[hybrid DFT (HSE06)] Na3Al2As3 [Cmcm]: calculated bandgap energy = 2.05 eV
[hybrid DFT (HSE06)] fresnoite-type (NH₄)₂V₃O₈: calculated bandgap energy = 2.94 eV
[DFT (r2SCAN)] TiMnAu₆ [C2/m]: calculated bandgap energy = 0.00 eV
[hybrid DFT (HSE06)] NdSmO₂(O₂) [Cm] (remark: 4f levels left out): calculated bandgap energy = 5.33 eV
[hybrid DFT (HSE06)] Cs₃In₂F₉ [P3̄m1]: calculated bandgap energy = 6.18 eV
[hybrid DFT (HSE06)] Sr2MnRhO6 [I4/m]: calculated bandgap energy = 0.00 eV
[hybrid DFT (HSE06)] Ta3AsP6O24 [R3]: calculated bandgap energy = 3.97 eV
[hybrid DFT (HSE06)] Cs2CaP4O12 [I-4]: calculated bandgap energy = 7.48 eV
[hybrid DFT (HSE06)] Ca₂CmTaO₆ [Pc]: calculated bandgap energy = 5.41 eV
[GW (G0W0@r²SCAN)] Mg₂HgSe₃ [Cc]: calculated bandgap energy = 2.69 eV
[hybrid DFT (HSE06)] Cs₂HgSnCl₆ [Fm3̄m]: calculated bandgap energy = 1.18 eV
[hybrid DFT (HSE06)] Ag₆SiO₄(SO₄) [I4₁/amd]: calculated bandgap energy = 0.91 eV
[GW (G0W0@r²SCAN)] NaPr(SeO₄)₂ [P1̄] (remark: 4f levels left out): calculated bandgap energy = 7.09 eV
[DFT (r2SCAN)] Y₆GeC₂Se₃ [C2/m]: calculated bandgap energy = 0.00 eV
[hybrid DFT (HSE06)] MnTi5(PO4)6 [P1]: calculated bandgap energy = 1.37 eV
[hybrid DFT (HSE06)] HfZrCo₂H₆ [Amm2]: calculated bandgap energy = 0.00 eV
[hybrid DFT (HSE06)] InTa₇O₁₉ [P6̄c2]: calculated bandgap energy = 3.65 eV
[hybrid DFT (HSE06)] RbTlAu₂Se₂ [Amm2]: calculated bandgap energy = 1.70 eV
[hybrid DFT (HSE06)] Ce₂Ni₃BeSi₄ [P4̄m2]: calculated bandgap energy = 0.00 eV
[hybrid DFT (HSE06)] ZrNi₂Sn₂ [P4/nmm]: calculated bandgap energy = 0.00 eV
[r²SCAN+rVV10] Ba₅P₂ [C2/c]: calculated bandgap energy = 0.00 eV
[DFT (r2SCAN)] RhPtCu₂ [R3̄m]: calculated bandgap energy = 0.00 eV
[DFT (r2SCAN)] MnNi₄Zn₅ [P4/mmm]: calculated bandgap energy = 0.00 eV
[r²SCAN+U] Li2CaNiF6 [R3]: calculated bandgap energy = 5.51 eV